First-principles data

Task: estimate the r2SCAN result for PrPdPb (P6̄2m, #189).
Answer: absorptive part of the interband relative permittivity at 3 eV 19 and absorptive part of the interband relative permittivity at 5 eV 8.2

Q: What does r²SCAN+rVV10 give for Sc₃C₂ (R3̄m, #166)?
A: The absorptive part of the interband relative permittivity at 3 eV is 11 and the absorptive part of the interband relative permittivity at 5 eV is 5.8.

Task: estimate the r2SCAN result for TiMo2B2 (P4/mbm).
Answer: absorptive part of the interband relative permittivity at 3 eV 19 and absorptive part of the interband relative permittivity at 5 eV 14

Task: estimate the r2SCAN result for ordered Hf₀.₅Zr₀.₅Cu₂Al (P6̄m2, #187).
Answer: absorptive part of the interband relative permittivity at 3 eV 14 and absorptive part of the interband relative permittivity at 5 eV 11

Q: What does r2SCAN give for La₅RhGa₂ (Pbam, #55)?
A: The absorptive part of the interband relative permittivity at 3 eV is 9.4 and the absorptive part of the interband relative permittivity at 5 eV is 7.0.

Task: estimate the r2SCAN result for Mg₆Au₂Al (Immm, #71).
Answer: absorptive part of the interband relative permittivity at 3 eV 5.4 and absorptive part of the interband relative permittivity at 5 eV 1.7

Task: estimate the r2SCAN result for CaRh6SiAs3 (P-6m2).
Answer: absorptive part of the interband relative permittivity at 0.5 eV 45, absorptive part of the interband relative permittivity at 0.75 eV 37, absorptive part of the interband relative permittivity at 1 eV 23, absorptive part of the interband relative permittivity at 1.25 eV 24, absorptive part of the interband relative permittivity at 1.5 eV 23 and absorptive part of the interband relative permittivity at 2 eV 20

Q: What does r2SCAN give for Sc2ZrRu (Imm2)?
A: The absorptive part of the interband relative permittivity at 3 eV is 15 and the absorptive part of the interband relative permittivity at 5 eV is 9.2.